Computed values

ordered Zr0.5Ti0.5FeIrSi (P-4m2, no. 115) by DFT-LDA -> electronic density of states near the Fermi level (within about 0.2 eV) 0.484 states/eV per atom
VS2 (P42/mnm, no. 136), +1.12% shear strain between [001] and [110] by GGA-PBEsol -> electronic density of states near the Fermi level (within about 0.2 eV) 0.813 states/eV per atom, strain energy Es 0.434 meV atom⁻¹, stress in shear 0.781 GPa
SrCdO2 (P4/mmm, no. 123) by vdW-DF2 -> electronic density of states near the Fermi level (within about 0.2 eV) 0.157 states/eV per atom, average band velocity magnitude at EF 1.671 10⁵ m/s, polycrystalline shear modulus in the Voigt-Reuss-Hill approximation 51.31 GPa, isotropic Young's modulus in the Voigt–Reuss–Hill (VRH) scheme 129.5 GPa, single-crystal elastic constant C11 155.5 GPa, single-crystal elastic constant C12 58.75 GPa
MnFeCo2Ni (Fmm2, no. 42), +1.2% biaxial strain in the (001) plane by r²SCAN -> electronic density of states near the Fermi level (within about 0.2 eV) 0.800 states/eV per atom, spin polarization around the Fermi energy -46.31 %, largest atomic spin magnetic moment 2.901 Bohr magnetons
Zr5Rh4Co (P4/mmm, no. 123) by r²SCAN -> electronic density of states near the Fermi level (within about 0.2 eV) 1.002 states/eV per atom
TiPt2S2Se4 (P-3m1), +2% biaxial strain in the (0001) plane by vdW-DF3-opt2 -> electronic density of states near the Fermi level (within about 0.2 eV) 0.386 states/eV per atom
Ti3NbW2Ag2 (Pmm2, no. 25), at 3 GPa by DFT-LDA -> electronic density of states near the Fermi level (within about 0.2 eV) 0.978 states/eV per atom
NbCu2 (I4/mmm), on the lattice of MoCu2 by optB88-vdW -> electronic density of states near the Fermi level (within about 0.2 eV) 0.633 states/eV per atom, average band velocity magnitude at EF 5.823 10⁵ m/s
Co2Pt2Rh3 (R3m, no. 160) by r²SCAN -> electronic density of states near the Fermi level (within about 0.2 eV) 1.195 states/eV per atom, spin polarization around the Fermi energy -15.16 %, largest atomic spin magnetic moment 2.144 Bohr magnetons
Nb3MoRu2 (P4/mmm, no. 123), -1% biaxial strain in the (001) plane by BEEF-vdW -> electronic density of states near the Fermi level (within about 0.2 eV) 0.841 states/eV per atom, strain energy Es 4.128 meV atom⁻¹, average in-plane stress (σxx + σyy)/2 (tensile > 0) -3.677 GPa
HfTiNbSn (P4mm, no. 99), -1.6% biaxial strain in the (001) plane by r²SCAN -> electronic density of states near the Fermi level (within about 0.2 eV) 0.643 states/eV per atom, average band velocity magnitude at EF 4.099 10⁵ m/s, strain energy Es 6.342 meV atom⁻¹, average in-plane stress (σxx + σyy)/2 (tensile > 0) -3.309 GPa
HfNi2Al5 (I4/mmm, no. 139), -3% biaxial strain in the (001) plane by GGA-PBEsol -> electronic density of states near the Fermi level (within about 0.2 eV) 0.269 states/eV per atom, strain energy Es 21.77 meV atom⁻¹, average in-plane stress (σxx + σyy)/2 (tensile > 0) -8.561 GPa